When rhombohedral CoCu [R-3m, rhombohedral] (+1.5% [11-20] uniaxial strain, lateral dimensions fixed) is calculated with MS2, the DOS near E_F (about ±0.2 eV) is 0.480 states/eV per atom, the avg. Fermi velocity v_F is 5.607 10⁵ m/s, the spin polarization P close to the Fermi level is -35.25 % and the largest local magnetic moment (spin contribution) is 1.830 μB.
When TiNbSi4 [I4/mmm] (on the lattice of ScNbSi4) is calculated with revTPSS, the DOS near E_F (about ±0.2 eV) is 0.730 states/eV per atom.
When orthorhombic PtCoSi2 [Pmc2_1, orthorhombic] is calculated with PBEsol, the DOS near E_F (about ±0.2 eV) is 0.239 states/eV per atom.
When cubic CoNiAl [F-43m, cubic] is calculated with LDA, the DOS near E_F (about ±0.2 eV) is 1.629 states/eV per atom, the avg. Fermi velocity v_F is 1.629 10⁵ m/s, the spin polarization P close to the Fermi level is -68.48 % and the largest local magnetic moment (spin contribution) is 1.090 μB.
When tetragonal ScGaAl2As4 [I4/mmm, tetragonal] is calculated with PBE, the DOS near E_F (about ±0.2 eV) is 0.398 states/eV per atom.
When ZrNbCN [P4/mmm] is calculated with MS2, the DOS near E_F (about ±0.2 eV) is 0.363 states/eV per atom and the avg. Fermi velocity v_F is 7.864 10⁵ m/s.
We ran PBEsol on VHfCN [P4/mmm] (on the lattice of TiHfCN) and found that its DOS near E_F (about ±0.2 eV) is 0.642 states/eV per atom and its avg. Fermi velocity v_F is 4.309 10⁵ m/s.
When PtIn2 [Fm-3m] (-1% biaxial strain in the (001) plane) is calculated with PBE, the DOS near E_F (about ±0.2 eV) is 0.395 states/eV per atom, the avg. Fermi velocity v_F is 11.06 10⁵ m/s, the energy relative to the unstrained structure is 1.517 meV/atom and the average in-plane normal stress (+ tensile, − compressive) is -1.103 GPa.
When WTi3C4 [R-3m] is calculated with PBEsol, the DOS near E_F (about ±0.2 eV) is 0.271 states/eV per atom.
When monoclinic HfTi3Si3Ge [Pm, monoclinic] (biaxial ε_∥ = +3.6%, (010) plane) is calculated with rSCAN, the DOS near E_F (about ±0.2 eV) is 0.321 states/eV per atom, the energy relative to the unstrained structure is 31.52 meV/atom and the average in-plane normal stress (+ tensile, − compressive) is 8.616 GPa.
We ran PBEsol on TaNbAsP [Imm2] and found that its DOS near E_F (about ±0.2 eV) is 0.181 states/eV per atom.
When HgZn2PSb [P4mm] is calculated with LDA (remark: doubtful: it relaxed to a cell whose proportions differ from the given one's by over 8%), the DOS near E_F (about ±0.2 eV) is 0.259 states/eV per atom.
We ran PBEsol on Cd7Sn [P4/mmm] (+1.5% shear strain between [001] and [100]) and found that its DOS near E_F (about ±0.2 eV) is 0.362 states/eV per atom and its τ is -0.151 GPa.
When orthorhombic W6Mo [Fmmm, orthorhombic] (biaxial ε_∥ = +2%, (010) plane) is calculated with r2SCAN, the DOS near E_F (about ±0.2 eV) is 0.454 states/eV per atom, the energy relative to the unstrained structure is 20.11 meV/atom and the average in-plane normal stress (+ tensile, − compressive) is 9.804 GPa.
When tetragonal WNb3 [P4/mmm, tetragonal] is calculated with PBE, the DOS near E_F (about ±0.2 eV) is 1.139 states/eV per atom, the avg. Fermi velocity v_F is 5.390 10⁵ m/s, the Voigt–Reuss–Hill shear modulus is 38.39 GPa, the Young's modulus (Voigt–Reuss–Hill average) is 108.3 GPa, the elastic stiffness c11 is 251.1 GPa and the elastic stiffness c12 is 197.2 GPa.
We ran PBE on C15 TaCo2 [Fd-3m] (on the lattice of ZrCo2) and found that its DOS near E_F (about ±0.2 eV) is 1.474 states/eV per atom, its spin polarization P close to the Fermi level is -17.42 % and its largest local magnetic moment (spin contribution) is 0.285 μB.
When tetragonal Sn2CdP2 [P4mm, tetragonal] (P = 10 GPa) is calculated with PBE, the DOS near E_F (about ±0.2 eV) is 0.410 states/eV per atom.
We ran PBE on tetragonal La2CdGeO6 [P4/mmm, tetragonal] (remark: doubtful) and found that its DOS near E_F (about ±0.2 eV) is 0.152 states/eV per atom.
When orthorhombic InAlPSb [Pmm2, orthorhombic] (P = 1.5 GPa) is calculated with revTPSS, the DOS near E_F (about ±0.2 eV) is 0.359 states/eV per atom and the avg. Fermi velocity v_F is 9.535 10⁵ m/s.
We ran PBE on hexagonal VSiC2 [P6_3mc, hexagonal] and found that its DOS near E_F (about ±0.2 eV) is 0.559 states/eV per atom.
We ran PBEsol on tetragonal Mn2FeCo [P4mm, tetragonal] (biaxial ε_∥ = +1.5%, (110) plane) and found that its DOS near E_F (about ±0.2 eV) is 0.959 states/eV per atom, its avg. Fermi velocity v_F is 1.912 10⁵ m/s, its spin polarization P close to the Fermi level is 54.38 % and its largest local magnetic moment (spin contribution) is 2.599 μB.
When hexagonal MnS [P6_3/mmc, hexagonal] (P = 2.5 GPa) is calculated with PBE (remark: doubtful), the DOS near E_F (about ±0.2 eV) is 0.381 states/eV per atom.
When tetragonal NiCu2Ru [P4/mmm, tetragonal] is calculated with PBEsol, the DOS near E_F (about ±0.2 eV) is 1.473 states/eV per atom, the spin polarization P close to the Fermi level is -43.08 % and the largest local magnetic moment (spin contribution) is 0.722 μB.
We ran PBE on TaW [Cmmm] and found that its DOS near E_F (about ±0.2 eV) is 0.766 states/eV per atom, its avg. Fermi velocity v_F is 6.241 10⁵ m/s, its Voigt–Reuss–Hill shear modulus is 75.88 GPa, its Young's modulus (Voigt–Reuss–Hill average) is 206.5 GPa, its polycrystalline Poisson's ratio ν (Hill average) is 0.360 and its polycrystalline longitudinal sound velocity is 4.424 km s⁻¹.
When orthorhombic HfZrTi2NbN5 [Imm2, orthorhombic] ([010] axis strained uniaxially by -1%) is calculated with r2SCAN, the DOS near E_F (about ±0.2 eV) is 0.404 states/eV per atom, the energy relative to the unstrained structure is 2.094 meV/atom and the applied uniaxial stress (σ > 0 for tension) is -5.995 GPa.
When orthorhombic Cu6AlGa [Pmm2, orthorhombic] (P = 10 GPa) is calculated with PBE+D3, the DOS near E_F (about ±0.2 eV) is 0.296 states/eV per atom.
We ran PBE on trigonal HfTa3C2P2 [P3m1, trigonal] and found that its DOS near E_F (about ±0.2 eV) is 0.657 states/eV per atom.
We ran r2SCAN on L12 CoNi3 [Pm-3m, cubic] and found that its DOS near E_F (about ±0.2 eV) is 1.448 states/eV per atom, its avg. Fermi velocity v_F is 2.396 10⁵ m/s, its spin polarization P close to the Fermi level is -82.86 %, its Voigt–Reuss–Hill shear modulus is 71.86 GPa, its Young's modulus (Voigt–Reuss–Hill average) is 194.9 GPa and its elastic stiffness c11 is 280.3 GPa.
When hexagonal HfTiWC [P-6m2, hexagonal] is calculated with PBEsol, the DOS near E_F (about ±0.2 eV) is 0.973 states/eV per atom.
We ran RPBE on ZrS2 [Fm-3m] (remark: doubtful) and found that its DOS near E_F (about ±0.2 eV) is 0.097 states/eV per atom.
We ran PBE on rhombohedral PdAu [R-3m, rhombohedral] (biaxial ε_∥ = +1%, (0001) plane) and found that its DOS near E_F (about ±0.2 eV) is 0.643 states/eV per atom and its avg. Fermi velocity v_F is 5.064 10⁵ m/s.
When trigonal MgGe2SnO5 [P3m1, trigonal] is calculated with optB88-vdW, the DOS near E_F (about ±0.2 eV) is 0.089 states/eV per atom.